Within PBE0-D3(BJ)//ωB97X-D3(BJ), the gas-phase ion-pair formation e⁻ + Al(SiMe3)Cl2 → Al(SiMe3)Cl⁺ (rearranged) + Cl⁻ + e⁻ (remark: not checked against measurements) is found to have a thermodynamic energy threshold E_thr at 0 K of 7.47 eV. Mn-segregated Mo(110)/3C-SiC(111) coincidence interface, Si-terminated (Γ = 1/0.84 atoms/nm², 6:5 interface supercell, twisted by 19.5°, SiC lattice strained 2.3% and 0.2%) was studied in RPBE (remark: the same calculation in r2SCAN missed its lab check; an idealized interface, with no sites tried inside the SiC; includes a transfer of charge that parted faces wouldn't have), where its ΔW_sep per solute atom (Rice-Wang), solute on the SiC fracture surface, negative for embrittlement equals -0.19 eV.